Within PBE, Cu₃In₂AlO₆ (C2/m, monoclinic) (remark: doubtful) is found to have a hole effective mass mh* harmonically averaged over directions of 2.830 m0. Within PBEsol, LaYH₆O₆ (P6̄, hexagonal) (+1.2% biaxial strain in the (0001) plane) is found to have a hole effective mass mh* harmonically averaged over directions of 1.003 m0, an energy relative to the unstrained structure of 0.840 meV per atom and an average in-plane stress (σxx + σyy)/2 (tensile > 0) of 1.285 GPa. Within PBE, MgGeC2N4 (C2/m) (on the lattice of MgSnC2N4) is found to have a hole effective mass mh* harmonically averaged over directions of 0.435 m0. Within r²SCAN, ZrSnGeSi₃N₈ (R3m, rhombohedral) (-1.2% uniaxial strain along [0001]) is found to have a hole effective mass mh* harmonically averaged over directions of 0.577 m0, an energy relative to the unstrained structure of 1.877 meV per atom and a uniaxial tensile stress (negative in compression) of -4.644 GPa. Within PBEsol, Pb₂AlBiO₆ (Fm3̄m, cubic) (at 12 GPa) is found to have a hole effective mass mh* harmonically averaged over directions of 0.531 m0. GaIn₃O₆ (Cm, monoclinic) (+2.4% biaxial strain in the (001) plane) was studied in PBE (remark: doubtful), where its hole effective mass mh* harmonically averaged over directions equals 1.681 m0. Within PBEsol, Cd₅S₃Se₂ (R3m, rhombohedral) (+2% biaxial strain in the (0001) plane) is found to have a hole effective mass mh* harmonically averaged over directions of 0.210 m0, an energy relative to the unstrained structure of 5.494 meV per atom and an average in-plane stress (σxx + σyy)/2 (tensile > 0) of 1.824 GPa. Within PBEsol, lanthanum yttriate (P3̄m1, trigonal) is found to have a hole effective mass mh* harmonically averaged over directions of 8.001 m0. ZrGeSi₂O₈ (C2/m, monoclinic) (at 8 GPa) was studied in PBEsol, where its hole effective mass mh* harmonically averaged over directions equals 1.458 m0. SiMoN2F4 (Amm2) (on the lattice of GeMoN2F4) was studied in PW91 (remark: doubtful), where its hole effective mass mh* harmonically averaged over directions equals 1.873 m0. Sn₂GeSiO₈ (Cmmm, orthorhombic) was studied in PBEsol, where its hole effective mass mh* harmonically averaged over directions equals 1.362 m0, its G_VRH equals 116.6 GPa, its isotropic Young's modulus in the Voigt–Reuss–Hill (VRH) scheme equals 298.4 GPa, its Poisson's ratio νH in the Hill approximation equals 0.280 and its longitudinal wave velocity of the polycrystalline aggregate equals 7.826 km s⁻¹. Within PBE, HfTiZr2O8 (I-42m) (+0.75% uniaxial strain along [001]) is found to have a hole effective mass mh* harmonically averaged over directions of 1.683 m0, an energy relative to the unstrained structure of 0.418 meV per atom and a uniaxial tensile stress (negative in compression) of 1.867 GPa. In₃GaSe₃S (P3m1, trigonal) was studied in PBE+D3(BJ), where its hole effective mass mh* harmonically averaged over directions equals 0.170 m0. PbAl₂TiO₆ (I4̄2m, tetragonal) (at 20 GPa) was studied in PBE, where its hole effective mass mh* harmonically averaged over directions equals 0.742 m0. Within LDA, Pb₄SSe₂Te (Pm, monoclinic) is found to have a hole effective mass mh* harmonically averaged over directions of 0.184 m0. Rb₂TaNbO₆ (Fm3̄m, cubic) was studied in r²SCAN (remark: doubtful), where its hole effective mass mh* harmonically averaged over directions equals 1.445 m0. Within rVV10, GeSb₂S₂Te₂ (R3m, rhombohedral) (+2% biaxial strain in the (0001) plane) is found to have a hole effective mass mh* harmonically averaged over directions of 0.408 m0, an energy relative to the unstrained structure of 5.538 meV per atom and an average in-plane stress (σxx + σyy)/2 (tensile > 0) of 1.538 GPa. GeBiSb₃Te₇ (P3m1, trigonal) was studied in r²SCAN, where its hole effective mass mh* harmonically averaged over directions equals 0.057 m0. Ge3HfO8 (Immm) was studied in PBEsol, where its hole effective mass mh* harmonically averaged over directions equals 1.522 m0. Within LDA, Na₅AgF₆ (P2/m, monoclinic) (+0.8% uniaxial strain along [100]) (remark: doubtful) is found to have a hole effective mass mh* harmonically averaged over directions of 8.755 m0. Within PBEsol, InAl₄N₅ (R3m, rhombohedral) is found to have a hole effective mass mh* harmonically averaged over directions of 0.707 m0. GeSi₉ (R3m, rhombohedral) (+3% biaxial strain in the (0001) plane) was studied in GFN1-xTB (tight binding), where its hole effective mass mh* harmonically averaged over directions equals 0.323 m0, its energy relative to the unstrained structure equals 20.30 meV per atom and its average in-plane stress (σxx + σyy)/2 (tensile > 0) equals 4.540 GPa. Within rVV10+U, YBiAl₂O₆ (I4̄2m, tetragonal) (remark: doubtful) is found to have a hole effective mass mh* harmonically averaged over directions of 1.579 m0. Within rev-vdW-DF2, h-BN (P63/mmc) (+0.75% uniaxial strain along [0001]) (remark: doubtful) is found to have a hole effective mass mh* harmonically averaged over directions of 1.141 m0. BaSrZr₂O₆ (Pmm2, orthorhombic) was studied in r²SCAN (remark: doubtful), where its hole effective mass mh* harmonically averaged over directions equals 1.291 m0. YTaO4 (P21) (+2% biaxial strain in the (001) plane) was studied in PBEsol, where its hole effective mass mh* harmonically averaged over directions equals 2.381 m0 and its average in-plane stress (σxx + σyy)/2 (tensile > 0) equals 6.882 GPa. InGa₃S₄ (P3m1, trigonal) was studied in PBE+D3(BJ), where its hole effective mass mh* harmonically averaged over directions equals 0.378 m0. Within mBJ, NaLi₃H₄ (Pmmm, orthorhombic) (+1.5% biaxial strain in the (100) plane, other dimensions held) (remark: doubtful) is found to have a hole effective mass mh* harmonically averaged over directions of 1.642 m0. A 2D sheet of Al₂SeS (+6% biaxial strain in its plane) was studied in PBEsol (remark: doubtful), where its hole effective mass mh* harmonically averaged over directions equals 1.873 m0. Within r2SCAN+rVV10, In2SeS (Pnma) is found to have a hole effective mass mh* harmonically averaged over directions of 0.286 m0. Within LDA, Cs₂Ge₂Cl₃Br₃ (Cm, monoclinic) (remark: doubtful: the gap is so narrow that the bands may be inverted) is found to have a hole effective mass mh* harmonically averaged over directions of 0.029 m0. Within PBEsol, HfSn₃O₈ (C222, orthorhombic) (-1.5% biaxial strain in the (001) plane) (remark: doubtful) is found to have a hole effective mass mh* harmonically averaged over directions of 2.638 m0.